{"compound": "CuGaS2, doped with 10^18.5 cm⁻³ Be, grown at 950 °C with anion share 1 and copper share 1 and 10^−1.5 bar of hydrogen, annealed at 375 °C", "method": "HSE (33% exact exchange) defect energies with mass action", "remark": "hydrogen from H2 or its compound with the anion, whichever gives it the lower chemical potential", "log10 of the compensating charge concentration in cm⁻³": 17.53, "dopant supersaturation [eV]": -0.565}
{"compound": "WS2:Nb ([Nb] = 10^20.7 cm⁻³, growth temperature 1100 °C, anion share 1)", "method": "VASP (PBEsol with hybrid band edges)", "remark": "an upper limit", "log10 of the compensating charge concentration in cm⁻³": 12}
{"compound": "diamond (C), doped with 10^19.5 cm⁻³ B, grown at 1700 °C", "method": "HSE (25% exact exchange, 33% in cubic BN) defect energies in mass action", "remark": "an upper limit", "log10 of the compensating charge concentration in cm⁻³": 12}
{"compound": "crystal of GaP with beryllium doping of 10^18.1 per cm³, thermally annealed at 350 °C following 480 °C growth at anion share 0.8 under hydrogen at 10^−3.5 bar", "method": "VASP (PBEsol)", "remark": "an upper limit", "log10 of the compensating charge concentration in cm⁻³": 12}
{"compound": "ZnTe:Ag ([Ag] = 10^16.9 cm⁻³, growth temperature 620 °C, anion share 1)", "method": "HSE (33% exact exchange) defect energies in mass action", "remark": "an upper limit", "log10 of the compensating charge concentration in cm⁻³": 12}
{"compound": "GeO2, doped with 10^15.1 cm⁻³ Ga, grown at 950 °C with anion share 1 and 10^0 bar of hydrogen, annealed at 950 °C", "method": "Our DFT code (r2SCAN)", "remark": "hydrogen from H2 or its compound with the anion, whichever gives it the lower chemical potential; an upper limit", "log10 of the compensating charge concentration in cm⁻³": 12}
{"compound": "GaAs with 32% AlAs, doped with 10^18.5 cm⁻³ Be, grown at 600 °C with anion share 0.5", "method": "Our DFT code (r2SCAN)", "remark": "an upper limit", "log10 of the compensating charge concentration in cm⁻³": 12}
{"compound": "Cu2O, doped with 10^17.5 cm⁻³ Na, grown at 450 °C with anion share 1", "method": "HSE06 defect energies with PBEsol corrections", "remark": "an upper limit", "log10 of the compensating charge concentration in cm⁻³": 12}
{"compound": "solid solution of 20 mol% MoS2 in WS2, Nb-doped at a level of 10^20.6 cm⁻³, after growth at 1000 °C with anion share 0.3", "method": "Our DFT code (r2SCAN)", "remark": "an upper limit", "log10 of the compensating charge concentration in cm⁻³": 12}
{"compound": "4H-SiC, doped with 10^18 cm⁻³ Al, grown at 1400 °C with anion share 1", "method": "HSE06 defect energies in mass action", "remark": "an upper limit", "log10 of the compensating charge concentration in cm⁻³": 12}
{"compound": "crystal of SnS with lithium doping of 10^18.32 per cm³, thermally annealed at 250 °C following 350 °C growth at anion share 1 under hydrogen at 10^−2 bar", "method": "Our DFT code (r2SCAN)", "remark": "hydrogen from H2 or its compound with the anion, whichever gives it the lower chemical potential; an upper limit", "log10 of the compensating charge concentration in cm⁻³": 12}
{"compound": "GaAs:Be ([Be] = 10^18.85 cm⁻³, growth temperature 1000 °C, anion share 0.25)", "method": "Our DFT code (r2SCAN)", "remark": "an upper limit", "log10 of the compensating charge concentration in cm⁻³": 12}